Computed values

Task: estimate the BEEF-vdW + harmonic transition-state theory on rescaled rev-vdW-DF2 geometries and vibrations result for outward diffusion of N at the Rh(111) surface (the most weakly bound atom of an adsorbed layer of 10.6 N atoms/nm² (6 per cell), with the others left on the surface, from its most stable site 2.15 to 4.3 Å deep to that up to 2.15 Å deep) (remark: not checked against measurements).
Answer: log10 of the rate coefficient in 1/s at 200 °C 2.5, log10 of the rate coefficient in 1/s at 300 °C 4.3 and log10 of the rate coefficient in 1/s at 400 °C 5.6

Q: What does optB88-vdW on rev-vdW-DF2 geometries give for an ordered monolayer of the amine C4H11N (R-NH2 → RNH2*, R = butyl) on clean copper (111) surface (4.55 molecules per nm², 1 per cell) (remark: not checked against measurements)?
A: The energy change per molecule on reaction of the gas with the uncoated surface (negative if energy is released) is -0.97 eV.

Task: estimate the RPBE result for Al3Ti (I4/mmm) (D022 structure) (remark: not checked against measurements).
Answer: Schottky formation energy per f.u. (isolated vacancies) 7.65 eV, energy to form two complementary antisites, unbound and far apart 2.45 eV, formation energy of an Al Frenkel pair (isolated vacancy and interstitial) 4.24 eV and formation energy of an Ti Frenkel pair (isolated vacancy and interstitial) 5.67 eV

Q: What does r2SCAN meta-GGA give for Cl segregant at the O-terminated Cu(111)/SiO2(0001) coincidence interface (SiO2 as α-quartz) (substituting on the most compressed Cu site, one solute atom per 0.66 nm², matched at 4:1 surface cells, rotated by 0°, SiO2 strained by 2.8% and 2.8%) (remark: not checked against measurements; an idealized interface, with no sites tried inside the SiO2)?
A: The segregation energy relative to a substitutional site in bulk Cu (negative = favorable segregation) is 0.18 eV.

Q: What does r²SCAN+rVV10 give for the reaction O-H* + PH3 → O-PH2* + H2 on methylated amorphous SiO2 as a model for SiOCH, with 2.8 Si–CH3 nm⁻² and 1.4 OH nm⁻² (1.45 nm² cell) (remark: one patch of a glass that a learned potential made; the slab may have a lower form)?
A: The P-O distance of the bond formed in the reaction, in the product geometry is 1.65 angstrom.

Q: What does r²SCAN+rVV10//rev-vdW-DF2 give for the reaction Cu(hfac)2* → Cu(hfac)* + hfac* on Al-terminated θ-CuAl2(001) precovered with 2.7 C2H5 per nm² (1.83 nm² cell, hfac: hexafluoroacetylacetonate) (remark: the same calculation in rev-vdW-DF2 missed its lab check on clean surfaces' barriers; the surface itself rearranges; it may split as it lands; DFT didn't follow the whole path)?
A: The activation energy (Ea) relative to the adsorbed reactant state is 0.47 eV.

Q: What does ωB97M-V//ωB97X-D3(BJ) give for the gas-phase dissociative ionization e⁻ + Ga(C5Me5)Me → GaMe⁺ + C5Me5 + 2 e⁻ (remark: not checked against measurements)?
A: The 0 K thermochemical limit for the reaction is 8.83 eV.

Q: What does r2SCAN meta-GGA give for Zn migration by the vacancy mechanism in NiAl (Pm-3m) (on Ni's site, paired with a vacancy of Ni) (remark: this method missed its lab check; an upper bound)?
A: The activation energy for diffusion with a frozen-in vacancy concentration is 2.81 eV.

Q: What does ωB97M-V/SMD//B3LYP-D4 give for the wet-etch step in which aqueous OH⁻ breaks the Ge-O bond of the GeO2 cluster model GeCl3-OGeH3 (3 further explicit waters, etchant at 1 mol/L, associative path) (remark: this method missed its lab check)?
A: The effective activation Gibbs energy at 25 °C (maximum rise above the lowest preceding minimum, reactants included) is 48.7 kJ mol⁻¹ and the lg(k/s⁻¹) per bond from Eyring theory at 25 °C and c(etchant) = 1 mol/L is 4.3.

Q: What does r²SCAN + T-matrix and Boltzmann transport give for Y on B's site in cubic BAs (F-43m) (neutral, Y relaxed off the site, like an interstitial beside a vacancy) (remark: this method missed its lab check)?
A: The critical defect concentration for a 10% drop in κL at 300 K is 2.9e+17 cm^-3 and the critical defect concentration for a 50% drop in κL at 300 K is 2.9e+18 cm^-3.

Q: What does r²SCAN on HSE06 geometries give for Na on Ga's site in wurtzite GaN (P63mc) (charge -1, spin 1/2, about Cs symmetry, nucleus: N with 4 Ga at 1.94 to 1.96 Å, 2.93 Å from the atom with the most spin, mean of 2 alike)?
A: The quadrupolar coupling constant CQ for nitrogen-14 is 0.16 MHz and the atomic spin population (Voronoi partitioning) is 0.051 electrons.

Q: What does r²SCAN on HSE06 geometries give for a pair made of a carbon interstitial and a carbon interstitial in 4H-silicon carbide (P63mc) (4H polytype, charge +1, spin 1/2, about Cs symmetry, nucleus: C with 2 C at 1.32 to 1.39 Å and 1 Si at 1.78 Å, part of the defect and with the most spin) (remark: in a test radical the isotropic part was over 25% off the all-electron value)?
A: The isotropic HFCC for ¹³C is 19.8 MHz and the axial component b of the carbon-13 hyperfine tensor (A∥ = a + 2b) is 25.4 MHz.

Task: estimate the r2SCAN meta-GGA result for an O atom (bonded to 4 In at 2.14 to 2.40 Å) in amorphous In-Ga-Zn oxide (In:Ga:Zn = 10:1:1) (defect-free, quenched sample 2) (remark: such values missed their lab check; a learned potential made the glass).
Answer: ¹⁷O quadrupolar coupling constant C_Q 3.70 MHz and η (EFG) 0.52

Task: estimate the r²SCAN+rVV10 result for a Cl atom (bonded to 2 Zn of the surface) of reacted Cl2 (split into Cl (on Zn) and Cl (on O and Zn)) on bare amorphous InGaZnO4 (coverage 0.86 per nm²) (remark: one small patch, and a learned potential made the glass; other products may be lower).
Answer: minimum adsorbate–substrate bond length d(Cl–Zn) 2.27 angstrom, max. Cl-Zn bond length (adsorbate-substrate) 2.28 angstrom and Δz above the uppermost heavy atom of the adsorbate-free surface 0.5 angstrom

Task: estimate the r²SCAN+rVV10 result for hydroxylated wurtzite ZnO(0001) with 5.6 bridging OH per nm², in which 1.8 OH per nm² have been swapped for Cl (1.08 nm² cell) (remark: a rebuilt layer, which a real surface needn't reach; the polar slab has an unscreened field).
Answer: valence band edge of the top half of the slab, referenced to the vacuum level -5.61 eV and E_CBM − E_vac for the slab's top half -3.96 eV

Task: estimate the r²SCAN+rVV10 result for the etch step (*Si)(*SiH)2SiF + HF(g) + HF(g) → (*Si)(*SiH)SiF2 + *SiH2 + HF(g) (HF breaking the Si-Si chain bond, with a second HF as the proton's relay) on Si(110), with one H on each top Si atom (1.25 nm² cell) (remark: its k-points omit Γ, so the gap may be too wide).
Answer: vacuum-aligned HOMO level of the starting slab -5.45 eV, vacuum-aligned LUMO level of the starting slab -3.37 eV and highest occupied energy level of the slab relative to vacuum after the reaction step and removal of any gaseous product -5.50 eV